Task: estimate the DFT (PBE) result for LiNa5S6 (Amm2).
Answer: electron band mass 0.37 m_0

Q: What does DFT (PBEsol) give for BiSbO4 (Cmmm) (remark: doubtful)?
A: The electron band mass is 0.37 m_0.